Calculated properties

CO on F/H-terminated GaN(10-10) (one F atop every surface Ga, one H atop every surface N), coverage 1.01 per nm², intact by r2SCAN+rVV10 => closest nonbonded contact between adsorbate C and surface Ga 3.57 Å, largest change in C-O bond length on adsorption -0.003 Å